Task: estimate the transition-state theory on rev-vdW-DF2//r2SCAN+rVV10 (no better than guessing on published processes) result for the initial uptake of (ethylcyclopentadienyl)(pyrrolyl)ruthenium with no inhibitor on bare C54-TiSi2(001) versus amorphous SiO2 with 4.1 OH per nm² (precursor at 10 Pa) (remark: this method missed its lab check on sticking probabilities; first steps on ideal surfaces, not a film's selectivity; one patch of a glass that a learned potential made; the limits are for a further step that takes 1 s or no time; the slab has a lower form; this approach missed its lab check on selectivity; uptake on SiO2 is rough; uptake on TiSi2(001) may be too high).
Answer: lower bound of log10 of the TiSi2(001)-to-SiO2 uptake-rate ratio at 150 °C 0.0 and upper limit of log10 of the uptake rate on TiSi2(001) over that on SiO2 at 150 °C 6.9